Calculated properties

- HfSi3C4 (#38): GFN1-xTB (tight binding) θD from the mean sound velocity 547.8 K
- ordered Ga1.5Al0.5NP (#38): PET-OMAD-S (machine-learned potential) θD from the mean sound velocity 499.9 K
- Al2Co3RhNi2 (#69): PET-OMat-S (machine-learned potential) θD from the mean sound velocity 364.6 K
- ordered Mg0.25Cd0.5Hg0.25Se (#121): DFT (PBEsol) θD from the mean sound velocity 178.8 K
- YAgS2 (#113): DFT (PBEsol) θD from the mean sound velocity 304.3 K
- LiAgMgSiSe3Te (#1): DFT (PBEsol) θD from the mean sound velocity 205.0 K
- ScSnIO6 (P312): HISS θD from the mean sound velocity 323.5 K
- Lu2NiZn (Fm-3m): DFT (PBEsol) θD from the mean sound velocity 250.2 K
- ordered Mg0.4Cd0.2Zn0.4Se (#119): DFT (PBEsol) θD from the mean sound velocity 234.2 K
- Cs5AuBr4 (#139): DFT (PBEsol) θD from the mean sound velocity 105.0 K
- LaSeO3Cl (P21/m): DFT-LDA θD from the mean sound velocity 211.8 K
- Nb3V2Cr (Cmmm): PET-OMat-S (machine-learned potential) θD from the mean sound velocity 186.2 K
- ordered Mg0.75Cd0.25O (#156): DFT (PBEsol) θD from the mean sound velocity 429.2 K
- ordered Sc0.25In0.375Ga0.375N (#156): DFT (PBEsol) θD from the mean sound velocity 454.3 K
- BeZn3S4 (#121): DFT (PBEsol) θD from the mean sound velocity 410.4 K
- ZrTaNbSi6 (#3): DFT (PBEsol) θD from the mean sound velocity 610.8 K
- CaCdPH (P63mc): PBEsol+D3(BJ)-ATM θD from the mean sound velocity 390.6 K
- ZrWB4 (#71): DFT (r2SCAN) θD from the mean sound velocity 743.4 K
- Co3V2O8 (#2): DFT (PBEsol) θD from the mean sound velocity 399.1 K
- SrZrP2O8 (C2/m): hybrid DFT (HSE06) θD from the mean sound velocity 461.6 K
- Li2YAlO4 (#121): DFT (PBEsol) θD from the mean sound velocity 548.9 K
- Li2ZnSnS2Se2 (#5): MACE-MPA-0 (machine-learned potential) θD from the mean sound velocity 258.1 K
- La4Pt (#10): DFT (r2SCAN) θD from the mean sound velocity 126.1 K
- NbIrSi2 (#26): DFT (PBEsol) θD from the mean sound velocity 363.1 K